Computed values

| formula | space group | system | functional | remark | interstitial P–vacancy binding energy without zero-point correction (positive = attractive) [eV] | P–vacancy binding energy (relative to interstitial P, positive for attraction, with r2SCAN ZPE correction) [eV] |
|---|---|---|---|---|---|---|
| tetragonal tungsten disilicide | #139 | V_Si–P complex, phosphorus with 5 W and 9 Si in its coordination shell | r2SCAN+rVV10 on rescaled r2SCAN geometries | not checked against measurements | 8.26 | 8.28 |